Calculations on a Σ11(113) GB in copper with r²SCAN (VASP, on a learned potential's structure, cutoff ev: 450, mesh ang: 32) yield a grain boundary energy of 0.36 J/m². With r²SCAN (VASP, relaxed, arrangements: 3, test path: True), we obtain for the C atom jumping along Si(0)–Si(III)–O in Si(110)/SiO₂ interface model A (entry 62, Si–Si = 2.34 Å, Si–O–Si = 150°) at strain ε = -3.5% an activation energy for migration of 3.63 eV. With HSE06 + spin-orbit coupling, we obtain for the As-on-Si substitution with 4 Ti and 1 Si neighbours in the film of the a-Ti₀.₅₀Si₀.₅₀-on-Si contact (site 1, sample 1) an E_seg relative to the bulk of -1.15 eV and a shift in the Schottky barrier for electrons of 0.002 eV. Calculations on a Σ17(410) copper grain boundary with carbon segregated to interstitial site 3 with LDA (SIESTA, on a learned potential's structure, basis: double-ζ polarised, mesh ang: 28, reach ang: 12, transmission mesh ang: 130) yield a specific resistance γR of 0.518 fΩ m². Calculations on the B(OCH₃) insertion step at the H₃Si–SnH₃ bond with CCSD(T) at the basis limit yield a barrier to insertion of 61.42 kJ/mol and an energy change of the reaction of -166.79 kJ/mol. With the mean of r²SCAN and BEEF-vdW, we obtain for O2 on W(110), with oxygen at 1/4 ML a dissociation barrier of O₂ of 0.00 eV, an adsorption energy of dissociatively adsorbed O₂ of -7.75 eV and a work function of the surface without the incoming O₂ of 4.92 eV. With HSE06 (our DFT code, unrelaxed, spin orbit: False), we obtain for Sb for Si in plane 1 (site 5, with 4 Ti and 2 Si as neighbours) at a contact of amorphous Ti0.50(Si,Ge)0.50 on Si0.5Ge0.5, wide sample 4 an E_seg relative to the bulk of -0.83 eV and a shift in the Schottky barrier for electrons of -0.046 eV. With ωB97M-V (Psi4), we obtain for the Si(OH)₂ insertion step at the H₃Si–SiH₃ bond a barrier to insertion of 124.06 kJ/mol, an energy change of the reaction of -90.96 kJ/mol and an ET − ES of the attacking species of 302.85 kJ/mol. With HSE06 (VASP, on a learned potential's structure), we obtain for the Si jump along O–Si(IV)–O around site 13 (120° and 151° Si–O–Si angles) in a-SiO₂ containing a VO defect a formation energy referenced to the atom in crystalline Si of 4.63 eV, an energy after the jump minus energy before of 0.140 eV and an activation energy for migration of 1.38 eV. With DFT-r2SCAN, we obtain for the a-Ti₀.₅₀(Si,Ge)0.50/Si₀.₅Ge₀.₅ interface with Se replacing Si in the amorphous film (site 1, neighboring 3 Ge and 1 Si, wide sample 1) an added volume ΔV from the dopant of 3.43 Å^3, an E_res after dopant removal of 0.00074 eV and an absolute residual volume change after dopant removal of 0.31 Å^3. Calculations on O adsorbed on monolayer Tc on Ir(111) under +4.5% strain with HSE06 (our DFT code, free layers: 2, k points: 12, layers: 4) yield an adsorption energy of atomic oxygen at 1/4 monolayer coverage of -4.19 eV, an adsorption energy of oxygen on increasing the coverage from 1/4 to 1/2 ML of -3.71 eV and a ΔΦ at 1/4 ML of 0.00 eV. With the mean of r²SCAN and BEEF-vdW, we obtain for O adsorbed on monolayer Rh on Ag(111) under -3% strain an adsorption energy of atomic oxygen at 1/4 monolayer coverage of -2.73 eV, a ΔΦ at 1/4 ML of 0.22 eV and a swap energy of the two topmost layers of the oxygen-covered surface of 0.84 eV atom⁻¹. Calculations on P for Si in the film (site 3, with 7 Ti and 2 Si as neighbours) at a contact of amorphous Ti0.50(Si,Ge)0.50 on Si0.5Ge0.5, sample 2 with HSE06 + spin-orbit coupling yield an E_seg relative to the bulk of -1.24 eV and a shift in the Schottky barrier for electrons of 0.059 eV. Calculations on As for Ge in plane 5 (site 3, with 2 Ge and 2 Si as neighbours) at a contact of amorphous Ti0.50(Si,Ge)0.50 on Si0.5Ge0.5, sample 22 with HSE06 + spin-orbit coupling yield an E_seg relative to the bulk of -0.44 eV and a shift in the Schottky barrier for electrons of -0.860 eV. With r²SCAN (our DFT code, unrelaxed, k points: 4), we obtain for substitutional B on Si site 2 of plane 3, with 4 Si nearest neighbors, in sample 26 of an amorphous Ti₀.₅₀Si₀.₅₀ contact to Si an E_seg relative to the bulk of -0.96 eV and a shift in the Schottky barrier for electrons of 0.290 eV. Calculations on the ruthenium (101̄3) grain boundary containing interstitial carbon (site 1) and interstitial oxygen (site 2) with PET-MAD (a learned potential) yield an energy of segregation per defect of -0.7 eV and a grain-boundary free volume of 0.659 angstrom. With r²SCAN (VASP, on a learned potential's structure, mesh ang: 32), we obtain for a Σ11(113) grain boundary in Cu with S in hole 1 an energy of segregation per defect of -0.23 eV. With DFT-r2SCAN, we obtain for B for Ge in plane 4 (site 3, with 3 Ge and 1 Si as neighbours) at a contact of amorphous Ti0.50(Si,Ge)0.50 on Si0.5Ge0.5, sample 3 an added volume ΔV from the dopant of -15.9 Å^3, an E_res after dopant removal of 0.0021 eV and an absolute residual volume change after dopant removal of 1.1 Å^3. With BEEF-vdW (VASP, free layers: 2, k points: 12, layers: 4), we obtain for O* on Pt_ML/Cu/Pt(111) an adsorption energy of atomic oxygen at 1/4 monolayer coverage of -0.72 eV. Calculations on H hopping along O-Si⁴⁺-O at a Si(001)/SiO2 interface, model A (around 14: Si-O-Si 140° and 130°) with DFT-HSE06 yield an energy after the jump minus energy before of 0.270 eV. Calculations on the (110) twist boundary (Σ = 3) of molybdenum with O occupying the spacious Mo site with DFT-r2SCAN yield an energy of segregation per defect of -0.9 eV, a grain boundary energy of 0.0100 J/m² and a grain-boundary free volume of 0.689 angstrom. With CCSD(T) at the basis limit, we obtain for the AlH insertion step at the H₃Si–PH₂ bond a barrier to insertion of 41.86 kJ/mol and an energy change of the reaction of -144.78 kJ/mol. Calculations on a Σ11(113) Ir grain boundary with O segregated to interstitial site 3 with DFT-r2SCAN yield an energy of segregation per defect of -1.13 eV and a grain-boundary free volume of 0.908 angstrom. With r²SCAN (VASP, relaxed, force limit: 0.025, mesh: 3), we obtain for a single P hop via Si⁰-Si²⁺-O (Si(111)/SiO₂ interface, model A, entry no. 60, r(Si-Si) = 2.39 Å, θ(Si-O-Si) = 147°, strain ε = -3.1%) a formation energy referenced to the atom in crystalline Si of 1.01 eV.